Simulation summary

The (001) surface of YNbO4 in P2/c (7.9 Å film) was studied in DFT (LDA), where its electron affinity (EA) equals 3.8 eV.
A two-dimensional structure of triclinic Re3Se4Cl in P-1, no. 2 (layer count 2) was studied in HSE06@PBE, where its electron affinity (EA) equals 4.9 eV.
Within r2SCAN+D3(BJ), a two-dimensional structure of monoclinic In4Ga2TeSe5 in Cm, no. 8 (layer count 2) is found to have an electron affinity (EA) of 4.4 eV.
Within DFT-PBEsol, a tetragonal ordered Sn0.5Ge0.5O2(110) slab in I4_1md, no. 109 (9.2-Å-thick slab) is found to have an electron affinity (EA) of 6.3 eV.
Within DFT (LDA), a theta-aluminium oxide(110) slab (8.5-Å-thick slab) is found to have an electron affinity (EA) of 3.4 eV. In experiments on Al2O3 (amorphous), the electron affinity is 3 eV.
Within hybrid DFT (HSE06), the (001) surface of anhydrite (CaSO4) in Cmcm (7.0 Å film) is found to have an electron affinity (EA) of 1.2 eV.
Within HSE06@PBE, the (010) surface of ZrGeO4 in Cmmm (13.4 Å film) is found to have an electron affinity (EA) of 5.6 eV.
The (100) surface of Ga4AlBi5 in Imm2 (9.0 Å film) was studied in DFT-PBEsol, where its electron affinity (EA) equals 3.9 eV.